Q: What does r2SCAN+rVV10 give for a rearranged form of bare β-Ga2O3(010), after replacing 5.1 O per nm² by 2 Br each (1.37 nm² cell) (remark: a rebuilt layer, which a real surface needn't reach; from a provisional projection)?
A: The mean Br-Ga ICOHP for added Br bonded to 1 Ga is -6.62 eV and the mean ICOBI per Br–Ga bond, added Br with 1 Ga neighbors is 0.94.